NiAl2S4 in C2/m
functional: rVV10
magnetic moment: 0.00 μB/atom

VWS2Te2 in P3m1
functional: HSE06
magnetic moment: 0.17 μB/atom

Heusler NbCo2Al in Fm-3m, +4.5% [001]/[110] shear strain
functional: PBEsol+SOC
magnetic moment: 0.50 μB/atom
lab value: unstrained NbCo2Al (L2_1, Fm-3m): saturation moment per atom = 0.338 μB

VSi5C6 in P3m1
functional: MS-B86bl
magnetic moment: 0.08 μB/atom